Calculated properties

formula, symmetry, theory, DOS near E_F (about ±0.2 eV) [states/eV per atom], Fermi-surface average of v_F [10⁵ m/s]
W2MoPd, P4/mmm, LDA (VWN), 0.917, 3.758